Simulation summary

Formula, Symmetry, System, Theory, Remark, Result
"loss of one I atom from adsorbed AlBr2I to the surface, forming AlBr2* and I*, on Al-terminated Al3Ti(110)", -, -, rev-vdW-DF2, this method missed its lab check; no saddle was found on the path, "maximum energy along the proposed reaction path, relative to the adsorbed reactant 0.03 eV; maximum energy along the proposed reaction path, relative to the gas-phase reactant -2.25 eV"
perovskite-phase BaZrO3, -, "(001) film at +3% biaxial strain, space group Ima2", LDA, not checked against measurements; its symmetry isn't settled, strain energy E_strain relative to the zero-stress cell 131.7 meV per formula unit; mean in-plane stress (positive for tension) 9.4 GPa
"a-HfO2 surface, F surface density 6.7 nm⁻²", -, "reaction HfI3* + F* + SiI4(g) → HfI4* + SiFI3(g) at a top Hf atom (originally bonded to 5 F and 1 O), 1.19 nm² cell", rev-vdW-DF2//r2SCAN+rVV10, "not checked against measurements; a state may be metastable; one patch of a glass that a learned potential made; the surface is metastable, as it has a lower form", reaction energy of the ligand's uptake -0.21 eV
bare molybdenum(110), -, "reaction nPrCOOH → C4H7O* + O* + H* (in which further bonds part too; nPrCOOH = butanoic acid), 1.12 nm² cell", optB88-vdW//r2SCAN+rVV10, not checked against measurements; other bonds change too, "reaction energy with the products still adsorbed, referenced to the separated reactants -4.25 eV"
isolated neutral Sn–Ir atom pair, -, "lowest electronic state found, head-on collision, by centre-of-mass energy", scalar-relativistic CCSD(T), "not checked against measurements; lacks spin-orbit coupling, which matters here", classical turning point at 1 eV 1.908 angstrom; classical turning point at 3 eV 1.850 angstrom; classical turning point at 10 eV 1.711 angstrom; classical turning point at 30 eV 1.513 angstrom; classical turning point at 100 eV 1.254 angstrom; classical turning point at 300 eV 1.004 angstrom
Si(001)-(2×1) surface terminated with hydrogen except at the reaction site, -, "band of the antisymmetric deformation of GeH3 bonded to Si (one mode per cell) at the reacting site after the step Ge2H6(g) → GeH3* + GeH3* (at neighbouring atoms of two dimers in one row (bare Si and bare Ge)), 2.4 nm² cell", r2SCAN+rVV10, "not checked against measurements; this method's intensities are noisy on Si and Ge, and weak ones by twofold or more; the product may have lower forms", out-of-plane IR intensity per cell 0.7 km/mol
intermediate of the gas-phase ligand exchange Ni(CH2CHCH2)Cp + AlCl3 → Ni(CH2CHCH2)Cl + AlCpCl2, -, "singlet, with both the old and the new bonds", ωB97X-D3(BJ), spin-contaminated, Ni-C bond length (bond that breaks during the reaction) 2.23 angstrom; MBO of the Ni–C bond that breaks in the reaction 0.78; Al-Cl bond length (bond that breaks during the reaction) 2.21 angstrom; MBO of the Al–Cl bond that breaks in the reaction 0.76; nickel–chlorine distance for the bond that the reaction forms 2.25 angstrom; Ni-Cl MBO (bond formed on reaction) 0.54
a 3-atom Cu cluster on bare α-Al2O3(0001), -, unreacted with the surface, rev-vdW-DF2, the same calculation in r2SCAN+rVV10 missed its lab check; the flat form isn't level, energy of the heaped or upright form less the flat-lying form 0.24 eV
non-crystalline AlN, -, "one He atom, at one cell's lowest site, centred 2.09 Å from the nearest atom of the undisturbed glass, closest contact He to Al 2.13 Å", rev-vdW-DF2 on r2SCAN+rVV10 geometries, not checked against measurements; a learned potential made the glass, "ΔE_sol (free gas → dissolved state, negative if exothermic) 0.70 eV"
the reaction CHNH2* → NH2* + CH* on Ni/Si-terminated NiSi(010) (axes b < a < c), -, -, r2SCAN+rVV10//rev-vdW-DF2, not checked against measurements, reaction energy for separately adsorbed reactants and products -0.61 eV
conversion of Al(N(CH3)2)Br2(ad) to Al(N(CH3)2)Br(ad) + Br(ad) on the mixed Al/Sc termination of Al3Sc(111), -, -, harmonic transition-state theory on RPBE//rev-vdW-DF2, -, "log10 of the forward rate constant in s⁻¹ at 200 °C 12.8; log10 of the forward rate constant in s⁻¹ at 300 °C 12.9; log10 of the forward rate constant in s⁻¹ at 400 °C 13.0; log₁₀(k_−1/s⁻¹), reverse step, per site with θ = 1 for each reacting adsorbate, T = 300 °C 9.6; log10 of the reaction probability per gas-surface collision at 300 °C 0.0"
cubic copper (Cu), "Fm-3m, cubic", Hf substituting for Cu at the (111) coherent twin boundary, r2SCAN, -, "Bader charge on Hf at the site closest to the fault plane 1.56 e; shortest interatomic distance from Hf at the site adjacent to the fault plane (closest site) 2.61 angstrom; Bader charge of Hf far from the fault 1.55 e; distance between Hf and its closest neighboring atom, far from the fault 2.608 angstrom; defect relaxation volume away from the fault, in the bulk-like region 10.8 Å³"
gas-phase dissociation InCl(NMe3) → InCl + NMe3, -, -, CCSD(T)//ωB97X-D3(BJ), not checked against measurements, 0 K bond dissociation energy 0.62 eV
Na interstitial in a-Zr2Al2O7, -, "charge +1, mean over cells' lowest sites", r2SCAN, a learned potential made the glass, Bader charge on the Na atom 0.86 e; total magnetisation 0 μ_B
reaction of aqueous HF with Ge(GeH3)2(SiH3)-H (a cluster model of SiGe) that breaks the Ge-H bond, -, "3 further explicit waters, etchant at 1 mol/L, direct path with no adduct", PBE0-D3(BJ)/SMD//B3LYP-D4, this method missed its lab check; the change with temperature is unreliable; ωB97M-V's barriers for Ge and SiGe are far above those from measured etch rates, "log₁₀(k_TST/s⁻¹) per bond (80 °C, [etchant] = 1 M) -9.7"
MoOCl2(ad) → MoOCl(ad) + Cl(ad) on β-Mo2N(001) (Mo/N-terminated), -, -, harmonic transition-state theory on r2SCAN+rVV10//rev-vdW-DF2, the same calculation in rev-vdW-DF2 missed its lab check on barriers, "log10 of the forward rate constant in s⁻¹ at 200 °C 12.3; log10 of the forward rate constant in s⁻¹ at 300 °C 12.4; log10 of the forward rate constant in s⁻¹ at 400 °C 12.4; log₁₀(k_−1/s⁻¹), reverse step, per site with θ = 1 for each reacting adsorbate, T = 300 °C 7.3"
SiH adsorbed on Ru(10-15), -, -, RPBE//rev-vdW-DF2, the same calculation in rev-vdW-DF2 missed its lab check, E_form using SiH4 gas and H2 gas as references -2.06 eV
MoAl12, Im-3, -, RPBE//rev-vdW-DF2, not checked against measurements, G_f at 200 °C (harmonic phonon calculation) -0.102 eV per atom; G_f at 300 °C (harmonic phonon calculation) -0.100 eV per atom; G_f at 400 °C (harmonic phonon calculation) -0.098 eV per atom
"Ta- and N-doped o-HfO2 (Pca2₁), Ta on 3.12% of cation sites and N on 1.56% of anion sites", -, "stress-free, one quasi-random Hf31TaO63N cell, single domain, axis 1 the long one and 3 along the polarization as counted from fluorite", HSE06, not checked against measurements, "piezoelectric coefficient d33 -1.5 pm/V; piezoelectric coefficient d31 -4.3 pm/V; piezoelectric coefficient d32 -1.6 pm/V; piezoelectric coefficient d15 -3.7 pm/V; piezoelectric coefficient d24 5.7 pm/V; d33,f of a substrate-clamped film along the c axis -3.05 pm/V"
hexagonal ScPdGe, "P-62m, hexagonal", r2SCAN structure, LAK, -, "ρ₀λ product along a (constant mean free path approximation) 18.2 ×10⁻¹⁶ Ω m²; ρλ along the c axis at constant λ 10.2 ×10⁻¹⁶ Ω m²; resistivity times electron mean free path (same λ for all states, from the directional mean of the conductivity) 14.4 ×10⁻¹⁶ Ω m²"
amorphous In-Ga-Zn oxide (In:Ga:Zn = 1:3:2), -, "O atom (bonded to 2 Ga and 1 Zn; 2.87 Å from the defect) at an O vacancy (charge 0; the missing O was bonded to 1 Ga and 3 Zn; nearest metals Zn at 1.4 Å, Ga at 1.6 Å, Zn at 2.0 Å, Zn at 2.0 Å and Ga at 3.1 Å)", LAK on r2SCAN geometries, such values missed their lab check; a learned potential made the glass, ¹⁷O quadrupolar coupling constant C_Q 3.26 MHz
transition state of the gas-phase protolysis Ru(C2H5)Cp(CO)2 + HI → RuCpI(CO)2 + C2H6, -, singlet path, ωB97X-D3(BJ), -, breaking ruthenium–carbon bond distance 2.28 angstrom; Mayer bond order (MBO) of the Ru–C bond being broken 0.65; breaking hydrogen–iodine bond distance 2.03 angstrom; Mayer bond order (MBO) of the H–I bond being broken 0.55; r_Ru–I (forming bond) 3.71 angstrom; BO_Mayer(Ru–I) of the forming bond 0.08
"process e⁻ + PO(OH)2 → PO(OH) + OH⁻ (dissociative attachment, gas phase)", -, -, B2GP-PLYP-D3(BJ)//ωB97X-D3(BJ), not checked against measurements, minimum energy thermochemically required for the reaction at 0 K 0.61 eV
monoclinic ordered In0.125Al0.875N, "Cm, monoclinic", "C_Al, an ordered alloy, on the 4b site with 4 N neighbours at a mean 1.89 Å", DD-RSH-CAM, this method missed its lab check, charge-state transition level (+/0) referenced to the VBM 3.95 eV; charge-state transition level (+/0) under the CBM 1.28 eV; charge-state transition level (0/−) referenced to the VBM 4.30 eV; charge-state transition level (0/−) under the CBM 0.92 eV